| Crystal | Space group | System | Functional | Remark | Result |
|---|---|---|---|---|---|
| wurtzite-type GaN with magnesium substituted on 12.5% and titanium on 12.5% of the cation sites | - | fully relaxed, single Ga36Mg6Ti6N48 SQS | r2SCAN+rVV10 | not checked against measurements | c-axis longitudinal acoustic velocity with piezoelectric stiffening 7.73 km s⁻¹ |
| vacancy–substitutional complex V_Se–Zr_Mo in a freestanding 2H-MoSe2 sheet | - | - | r2SCAN+rVV10 with spin–orbit coupling | such values missed their lab check | E(0/+) - E_VBM -0.27 eV; E_CBM - E(0/+) 1.73 eV; absolute (+1/0) transition level (vacuum level = 0) -5.75 eV |
| bare (110) face of RuAl | - | Cl atom (bonded to Al, and to Ru of the surface) of intact adsorbed AlMe2Cl, areal coverage of 1.00 per square nanometer | PBEsol ΔSCF on r2SCAN+rVV10 geometries | not checked against measurements; at best metastable, as a reacted form is lower | core-level Cl 2p3/2 binding-energy shift (relative to Cl bonded to Al in gaseous AlMe2Cl, after adding the adsorbate-free surface's work function) -1.77 eV |
| amorphous Al2SiO5 | - | reaction Si-O + HF → Si-F + H-O of one molecule with one Si-O bond, at one 1.57 Å bond picked for a low transition state, with the attacked Si bonded to 4 O, and the leaving O to 1 Si and 1 Al at an angle of 121° to the bond, with the molecule beside it, before it reacts | r2SCAN+rVV10 | a learned potential made the glass; other bonds change too | r(Si_attacked–O_leaving) 1.61 Å; Si···F separation of the attacked centre and the guest molecule's F 2.77 Å; F(molecule)–H(transferred) distance 1.00 Å; leaving O–transferred H separation 1.45 Å |
| rutile (001) TiO2/ZrO2 SL | - | 1 and 1 cation planes in turn, stress-free, space group Cmc21, the ideal rutile cell's axes a ≤ b | r2SCAN+rVV10 | not checked against measurements; the cell is polar, so this may be a frozen ferroelectric's response; undoped rutile TiO2 comes out much too soft | formal-charge ionic polarization 22.5 μC/cm2 |
| m-HfO2 | - | defect pair of an O vacancy defect and a substitutional Sn impurity at the Hf site, O sublattice position coordinated by 3 Hf atoms, mean separation 2.08 Å, total spin magnetization 0 μB (charge state +2), 1 μB (charge state +1), metastable state of the +2 defect | hybrid DFT (HSE06) | one charge is never the lowest (negative U) | generalised configuration coordinate offset ΔQ between the +2 and +1 charge states 3.78 amu^½ Å; maximum displacement of any atom between the q = +2 and q = +1 geometries 0.26 Å |
| Rh(CH2CHCH)(CO)2 adsorbed on the Rh (211) facet | - | - | optB88-vdW//rev-vdW-DF2 | the same calculation in rev-vdW-DF2 missed its lab check | formation energy w.r.t. Rh(s) + CH4(g) + H2O(g) + H2(g) 3.69 eV |
| Al4Ca | No. 139 | Al vacancy defect | RPBE + transition-state theory with r2SCAN vibrations | the same calculation in r2SCAN missed its lab check on diffusion in compounds | log10 of the defect diffusion coefficient along the c axis in cm²/s at 300 °C -4.0 |
| Sb-doped wurtzite GaN with Sb on 25% of cation sites | - | fully relaxed, single Ga36Sb12N48 SQS, single domain | DFT (PBEsol) | not checked against measurements; the gap is narrow, which makes responses unsure | C11 218 GPa; C12 103 GPa; C13 99 GPa; C33 260 GPa; C44 67 GPa |
| asymmetric 61.9° grain boundary (1 -5 5)/(-7 -1 1) (Σ17) in L12 Ni3Si | - | - | PBEsol + Landauer transport | the same calculation in r2SCAN missed its lab check on pure metals' clean boundaries; a form of nearly equal energy has another resistance | RA product 13.0 fΩ m²; average reflection probability R for electrons incident from the (1 -5 5) grain 79.2 %; average reflection probability R for electrons incident from the (-7 -1 1) grain 77.5 %; Landauer conductance per unit cross-sectional area 0.06031 ×10¹⁵ S/m² |
| tetragonal OSn | - | substitutional C impurity at the O site | hybrid DFT (HSE06) | a further charge may be stable; this method missed its lab check | most positive stable charge state 0.00 e |
| gas-phase reaction Ga(OSiMe3)3 → Ga(OSiMe3)2 + OSiMe3 | - | - | PBE0-D3(BJ) | - | d(Ga-O) to the leaving ligand in the reactant 1.755 Å; overall Wiberg-Mayer bond order between the leaving ligand and the rest of the complex 0.85; reciprocal of the compliance constant of the bond that breaks 398 N/m; q_Bader(LG), reactant (LG = leaving group) -0.64 e; electronic dissociation energy to unrelaxed fragments 447 kJ/mol |
| layered hexagonal (held flat) Al0.75Sc0.25N with Y on 8.33% of the cation sites | - | clamped to the wurtzite phase's (0001) plane at -2% biaxial strain, one quasi-random Al32Sc12Y4N48 cell | DFT (PBEsol) | not checked against measurements | energy relative to the wurtzite film 371.0 meV per formula unit |
| Ti(CH3CH(CH3)O)3(NH3) adsorbed on N/Ti-terminated TiN(100) | - | - | RPBE//rev-vdW-DF2 | the same calculation in rev-vdW-DF2 missed its lab check | E_form (ref. Ti(s), CH4(g), H2O(g), NH3(g), H2(g)) 4.85 eV |
| amorphous 1:2:1 indium-gallium-zinc oxide | - | Zn atom (bonded to 5 O at 1.95 to 2.21 Å), defect-free, melt-quenched sample 2 | LAK on r2SCAN geometries | such values missed their lab check; a learned potential made the glass | nuclear quadrupole coupling constant C_Q of ⁶⁷Zn -22.8 MHz |
| Cu2O(100) with bridging OH at an areal density of 5.6/nm², standing in for copper's native oxide | - | reaction Mo(CO)6 → Mo(CO)5* + CO, 10 Pa gas pressure, 1.43 nm² cell | transition-state theory on rev-vdW-DF2//r2SCAN+rVV10 | this method missed its lab check on sticking probabilities | log₁₀ of the net reaction rate per surface site (s⁻¹) at 150 °C, side reactions ignored -9.8; log₁₀ of the net reaction rate per surface site (s⁻¹) at 250 °C, side reactions ignored -8.1; log₁₀ of the net reaction rate per surface site (s⁻¹) at 350 °C, side reactions ignored -6.9; log₁₀ of the net reaction rate per surface site (s⁻¹) at 450 °C, side reactions ignored -6.0 |